Computed values

## RuAuO3 (Pmmm)
DFT-PBEsol results
remark: without LO-TO splitting
maximum zone-center phonon frequency (no LO-TO splitting): 843 1/cm

## Rb2AuH5 (I4mm)
DFT-r2SCAN results
remark: without LO-TO splitting
maximum zone-center phonon frequency (no LO-TO splitting): 2077 1/cm

## BaMgAl3 (I-4m2)
DFT-PBEsol results
remark: without LO-TO splitting
maximum zone-center phonon frequency (no LO-TO splitting): 322 1/cm

## orthorhombic LaAgOS (lanthanum silver oxysulfide) (Cmme)
WC results
remark: without LO-TO splitting
maximum zone-center phonon frequency (no LO-TO splitting): 470 1/cm

## CsCl-type KH (Pm-3m), +2.4% biaxial strain in the (001) plane
DFT-HSE06 results
remark: without LO-TO splitting
maximum zone-center phonon frequency (no LO-TO splitting): 349 1/cm

## L12 NbRh3
PET-OMat-S (machine-learned potential) results
remark: without LO-TO splitting
maximum zone-center phonon frequency (no LO-TO splitting): 205 1/cm

## LaTe2 (C2/m), -0.75% uniaxial strain along [100]
DFT-r2SCAN results
remark: without LO-TO splitting
maximum zone-center phonon frequency (no LO-TO splitting): 151 1/cm

## monoclinic HfZrS2Se2 (Cm), +3% axial strain along [010] at fixed cross-section
rVV10 results
remark: without LO-TO splitting
maximum zone-center phonon frequency (no LO-TO splitting): 282 1/cm